Simulation summary

formula & space group & system & theory & remark & work function φ [eV] \\
\hline
GeSbTa & - & (100)-cut slab, about 7 Å thick (on the ordered crystal's own axes) & HSE06 hybrid DFT & - & 4.43 \\
Sc2SeS & R3m & (11-20) surface, 7.3 Å film & WC & doubtful & 3.31 \\
HfZrSn & P-62m & (10-10) surface, 20.0 Å film & DFT-LDA & - & 4.06 \\
Ir6MnTi5 & P2/m & (001) slab, 13.2 Å film & HISS & not the ground state; doubtful & 4.70 \\
HfSe2Te2Ti & Cm & free-standing 2D crystal, 1 layer & rVV10 & - & 5.10 \\
Ba2Ir2BGe2 & C2/m & (010) surface, 4.3 Å film & r2SCAN+SOC & - & 3.62 \\
Ca3Ag2 & P4/mbm & (100) surface, 12.0 Å film & r2SCAN meta-GGA & - & 2.92 \\
HfTi2N2 & Immm & (100) surface, 6.2 Å film & r2SCAN+D3(BJ)-ATM+SOC & - & 3.22 \\
BaPdP & P-6m2 & (11-20) surface, 8.3 Å film & r2SCAN+SOC & - & 3.03 \\
PtRu2Ti3 & P4/mmm & (101) slab, 11.7 Å film & DFT-LDA & - & 3.43 \\
CGeSiSn & Pmm2 & (010) slab, 9.4 Å film & r2SCAN meta-GGA & - & 4.59 \\
CuIn & P6/mmm & (10-10) slab, 6.1 Å film & r2SCAN meta-GGA & - & 4.16 \\